{"formula": "amorphous gallium-zinc oxide (5:1 Ga:Zn)", "case": "O atom (of those within 4 Å) whose 1s level changes most at interstitial H (charge -1)", "xc": "r²SCAN ΔSCF", "remark": "not checked against measurements; a learned potential made the glass; some sites include a lasting rearrangement of the glass; most sites probably have a lower form", "1σ spread of the O 1s core-level binding-energy shift over 32 sites [eV]": 0.51}
{"formula": "amorphous indium-gallium oxide (1:1 In:Ga)", "case": "O atom (of those within 4 Å) whose 1s level changes most at an O vacancy holding one H (charge +1)", "xc": "r²SCAN ΔSCF", "remark": "not checked against measurements; a learned potential made the glass; some sites aren't minima in HSE06; some sites include a lasting rearrangement of the glass", "1σ spread of the O 1s core-level binding-energy shift over 24 sites [eV]": 0.45}
{"formula": "amorphous InGaZnO4 with a low mass density of 4.75 g cm⁻³", "case": "O atom (of those within 4 Å) whose 1s level changes most at an O vacancy holding one H (charge +1)", "xc": "LAK ΔSCF on r²SCAN geometries", "remark": "not checked against measurements; a learned potential made the glass; some sites include a lasting rearrangement of the glass", "1σ spread of the O 1s core-level binding-energy shift over 24 sites [eV]": 0.36}
{"formula": "a-InGaZnO (In:Ga:Zn = 1:3:2)", "case": "O atom (of those within 4 Å) whose 1s level changes most at an O vacancy (charge +2)", "xc": "r²SCAN ΔSCF", "remark": "not checked against measurements; a learned potential made the glass; some sites include a lasting rearrangement of the glass", "1σ spread of the O 1s core-level binding-energy shift over 33 sites [eV]": 0.43}